Calculated properties

crystal  case  theory  remark  result
a free-standing (111) film of 5 cation layers cut from polar orthorhombic (Pca21) ZrO2  polar axis c, with 1 × (F⁻ added on the positive face and H⁺ added on the negative face) per 46 Å² cell  one-shot HSE06 on r2SCAN+rVV10 orbitals and geometries  this method missed its lab check; sensitive to the arrangement of H; the k-mesh can miss a band edge  bulk-based ionization potential (IP) of the positive polar face 8.33 eV; bulk-based ionization potential (IP) of the negative polar face 7.20 eV
a free-standing (010) film of 6 cation layers cut from monoclinic (P21/c) HfO2  at +3% biaxial strain, bare  r2SCAN+rVV10  not checked against measurements; the k-mesh can miss a band edge  average ionization potential of the two surfaces 8.00 eV; electron affinity averaged over both surfaces 3.84 eV; calculated band-gap energy (counting any surface states) 4.2 eV
unsupported 8-cation-layer (101) slab cleaved from ferroelectric o-Hf0.5Zr0.5O2 (Pca21)  polar axis c, Hf and Zr in alternate planes, at +3% biaxial strain, with 1 × (OH⁻ added on the positive face and H⁺ added on the negative face) per 39 Å² cell  r2SCAN+rVV10  not checked against measurements; sensitive to the arrangement of H; the k-mesh can miss a band edge  ionisation energy of the positively polarised face 7.01 eV; IE of the P⁻ face 5.35 eV; electron affinity (EA) on the face with positive polarisation charge 3.37 eV; EA of the negatively polarized surface 1.70 eV; calculated band-gap energy (counting any surface states) 3.6 eV